DFT results

We ran transition-state theory on optB88-vdW//r²SCAN+rVV10 (no better than guessing on published processes) on the initial uptake of tricarbonyl(cycloheptatriene)molybdenum after the inhibitor ethanol (100 Pa; a full layer wherever it stays) on bare Mo(110) versus amorphous Si3N4 with surface densities of 4.3 nm⁻² NH2 and 4.3 nm⁻² NH (at 10 Pa precursor) (remark: r2SCAN+rVV10 missed its lab check on sticking probabilities; first steps on ideal surfaces, not a film's selectivity; one patch of a glass that a learned potential made; the slab has a lower form; this approach missed its lab check on selectivity; uptake on Mo(110) is rough; uptake on Si3N4 is rough) and found that its base-10 logarithm of the uptake rate on Mo(110) relative to Si3N4 at 150 °C is -10.7, its base-10 logarithm of the uptake rate on Mo(110) relative to Si3N4 at 250 °C is -9.1 and its base-10 logarithm of the uptake rate on Mo(110) relative to Si3N4 at 350 °C is -8.0.